DFT results

* I4/mcm Mo5Ge3(110) on Pnma SrH2(100): r²SCAN+rVV10 (remark: this method failed a lab check: work of separation) work of separation (WoS) 1.85 J/m²
* hexagonal Ti(10-10)/tetragonal Ca$_{3}$BN$_{3}$(110) interface: r²SCAN+rVV10 (remark: this method failed a lab check: work of separation) work of separation (WoS) 2.20 J/m²
* cubic TaN(100)/cubic NbC(100) interface: r²SCAN+rVV10 work of separation (WoS) 3.68 J/m², minimum interfacial distance 2.20 Å, contact potential difference V$_{CPD}$ -0.581 eV
* Pm-3m YPt3(100) on Fm-3m ThP(100): r²SCAN+rVV10 work of separation (WoS) 3.46 J/m², minimum interfacial distance 2.51 Å, contact potential difference V$_{CPD}$ 2.43 eV
* tetragonal Cu$_{2}$CdSiTe$_{4}$(110)/hexagonal MoSe$_{2}$(0001) interface: r²SCAN+rVV10 work of separation (WoS) 0.233 J/m², minimum interfacial distance 2.44 Å, interface dipole 0.392 eV
* cubic Rh$_{2}$P(111)/tetragonal In(110) interface, fit 3: r²SCAN+rVV10 work of separation (WoS) 2.17 J/m², minimum interfacial distance 2.66 Å, contact potential difference V$_{CPD}$ 0.556 eV
* P63/mmc Pm(0001) on Fm-3m PbSe(100): r²SCAN+rVV10 (remark: this method failed a lab check: work of separation) work of separation (WoS) 2.01 J/m²
* monoclinic As$_{2}$Te$_{3}$(001)/orthorhombic AlInN$_{2}$(100) [wurtzite (11-20)] interface: r²SCAN+rVV10 work of separation (WoS) 1.15 J/m², minimum interfacial distance 1.85 Å, interface dipole 0.176 eV
* SiC(110) [F-43m]/cubic GaSb(110) interface: r²SCAN+rVV10 work of separation (WoS) 1.89 J/m², minimum interfacial distance 2.03 Å, interface dipole 0.741 eV
* P4/nmm LaOF(100) on Fd-3m Ge(110), fit 3: r²SCAN+rVV10 work of separation (WoS) 1.25 J/m², minimum interfacial distance 1.92 Å, interface dipole -3.02 eV
* trigonal Ta$_{2}$C(0001)/cubic Be$_{2}$C(111) interface: r²SCAN+rVV10 (remark: this method failed a lab check: work of separation) work of separation (WoS) 4.58 J/m²
* cubic Pt(111)/cubic DyH$_{2}$(111) interface: r²SCAN+rVV10 work of separation (WoS) 3.86 J/m², minimum interfacial distance 2.67 Å, contact potential difference V$_{CPD}$ 2.92 eV
* orthorhombic ZrPtGe(100)/tetragonal YSi$_{2}$(001) interface: r²SCAN+rVV10 work of separation (WoS) 4.05 J/m², minimum interfacial distance 2.30 Å, contact potential difference V$_{CPD}$ -0.819 eV
* tetragonal Sn(110)/hexagonal HfB$_{2}$(10-11) interface, fit 2: r²SCAN+rVV10 work of separation (WoS) 1.89 J/m², minimum interfacial distance 2.36 Å, contact potential difference V$_{CPD}$ 0.0956 eV
* orthorhombic Na$_{2}$PtO$_{2}$(001)/rhombohedral RbPrSe$_{2}$(0001) interface, fit 3: r²SCAN+rVV10 work of separation (WoS) 0.554 J/m², minimum interfacial distance 2.58 Å, interface dipole 1.65 eV
* P63/mmc Ti2AlC(0001) on P3121 Te(10-10): r²SCAN+rVV10 (remark: this method failed a lab check: work of separation) work of separation (WoS) 3.50 J/m²